Sn$_3$Pt$_2$S$_{10}$ (#12), As$_{\mathrm{S}}$ center (site 1 of 5), 1/30 substitution by LDA (remark: doubtful: it includes the strain energy of another functional's geometry) -> substitution energy 2.1 eV
Gd3YO6 (R-3) by TASK -> highest spin moment of any atom 6.748 μ_B
Ti$_2$NiAu (#99), Mn$_{\mathrm{Ni}}$ center, 1/8 substitution by r2SCAN -> substitution energy 0.5 eV
(100)-oriented ZrCuGa surface (#62), 12.9 Å slab by LDA -> D(E) averaged from about 0.2 eV below to about 0.2 eV above E$_F$ 0.859 states/eV per atom